Computed values

At the HSE06+D3 level, S1 Se1 Tl2 (space group Fmmm, #69) shows a formation energy per atom of -0.31 eV per atom.
According to r²SCAN, Ge1 Pt3 Y1 (space group P4mm, #99) has a formation energy per atom of -0.98 eV per atom.
At the HSE06+D3 level, AlSbSe3 (space group Cmc21) shows a formation energy per atom of -0.58 eV per atom.
At the r2SCAN+U level, ZnMnTi2O6 (space group R3) shows a formation energy per atom of -2.72 eV per atom.
At the r²SCAN level, Lu1 P2 Ru2 (space group I4/mmm, #139) shows a formation energy per atom of -1.08 eV per atom.
At the rev-vdW-DF2 level, HfSeI (space group P42/mmc) shows a formation energy per atom of -1.11 eV per atom.
At the r2SCAN+rVV10 level, Ag2 Ge1 Hg1 S3 Se1 (space group Pc, #7) shows a formation energy per atom of -0.28 eV per atom.
At the r²SCAN level, La2Cu5Ge3 (space group P4mm) shows a formation energy per atom of -0.47 eV per atom.
At the r²SCAN level, MgZr3N4 (space group I4/mmm) shows a formation energy per atom of -1.80 eV per atom.
At the r²SCAN level, Sr2AuIn3 (space group Cm) shows a formation energy per atom of -0.66 eV per atom.
At the r²SCAN level, Li2SnS3 (space group C2/c) shows a formation energy per atom of -1.04 eV per atom.
At the r²SCAN level, Al1 As1 Se1 Zn1 (space group Pmm2, #25) shows a formation energy per atom of -0.70 eV per atom.
At the r²SCAN level, Ga1 Na1 Zn1 (space group Imm2, #44) shows a formation energy per atom of -0.12 eV per atom.
At the r²SCAN level, Bi5 Sc6 Te1 (space group C2/m, #12) shows a formation energy per atom of -0.93 eV per atom.
At the r2SCAN+D4 level, Sb1 Sc4 Te3 (space group I4/mmm, #139) shows a formation energy per atom of -1.27 eV per atom.
According to r²SCAN, Cu1 Nb1 O3 (space group C2/m, #12) has a formation energy per atom of -2.14 eV per atom.
At the HSE06 level, beta-La$_{2}$WO$_{6}$ shows a formation energy per atom of -3.08 eV per atom. Experimentally, La2WO6 (phase not stated) has a formation enthalpy of -2807 kJ/mol.
According to r2SCAN0, calcite-type scandium orthoborate has a formation energy per atom of -3.36 eV per atom.
At the r²SCAN level, Se4 Sn3 (space group R$\bar{3}$m, #166) shows a formation energy per atom of -0.40 eV per atom.
According to r²SCAN, Pd2 Si2 Sr1 (space group I4/mmm, #139) has a formation energy per atom of -0.76 eV per atom.
At the HSE06 level, Cd1 Hg4 Se4 Te1 (space group I$\bar{4}$m2, #119) shows a formation energy per atom of -0.39 eV per atom.
At the r²SCAN level, Fe5 Gd1 Si3 (space group P4/mmm, #123) shows a formation energy per atom of -0.36 eV per atom.
According to r²SCAN, In1 La2 N1 (space group Cmcm, #63) has a formation energy per atom of -1.07 eV per atom.
According to r²SCAN, Ga1 O6 Sc3 (space group Cmc2$_{1}$, #36) has a formation energy per atom of -3.35 eV per atom.
At the r²SCAN level, Sc2OsAu (space group Fm-3m) shows a formation energy per atom of -0.63 eV per atom.
According to HSE06, Ag2 In2 S5 Zn1 (space group Cm, #8) has a formation energy per atom of -0.62 eV per atom.
At the r²SCAN level, As1 Ge1 N3 (space group P2$_{1}$, #4) shows a formation energy per atom of 0.30 eV per atom.
At the r²SCAN level, T2-phase Ta$_{5}$GeB$_{2}$ shows a formation energy per atom of -0.66 eV per atom.
According to HSE06, monoclinic monocalcium gallate has a formation energy per atom of -2.32 eV per atom.
According to GGA-PBEsol, Ge1 Pr5 Si2 (space group I4/mcm, #140) has a formation energy per atom of -0.66 eV per atom.
According to HSE06, N3 P1 Sn1 (space group P2$_{1}$, #4) has a formation energy per atom of -0.04 eV per atom.
At the r²SCAN level, Hf2ZrGe2 (space group P4/mbm) shows a formation energy per atom of -0.79 eV per atom.